Simulation summary

formula & space group & functional & result \\
\hline
Sc5Si2Sb2 & Cmce & DFT-r2SCAN & Sc 3d partial density of states at the Fermi level per eV per Sc atom 1.14; Si 3p partial density of states at the Fermi level per eV per Si atom 0.070; Sb 5s partial density of states at the Fermi level per eV per Sb atom 0.007; Sb 5p partial density of states at the Fermi level per eV per Sb atom 0.062 \\
CuAl$_5$Te$_8$ & F-43m, #216 & r²SCAN + spin-orbit coupling & SOC-corrected r2SCAN band gap 0.42 eV \\